Simulation summary

Crystal; Case; Theory; Remark; Shortest adsorbate–surface H–Hf distance [Å]; Largest change in Si-H bond length on adsorption [Å]; Largest change in Si-C bond length on adsorption [Å]
SiHMe3 adsorbed on amorphous HfO2 with 6.7 F per nm²; non-dissociative adsorption, θ = 0.84 nm⁻²; r2SCAN+rVV10; "one small patch, and a learned potential made the glass; the surface is metastable, as it has a lower form"; 2.18; 0.019; -0.011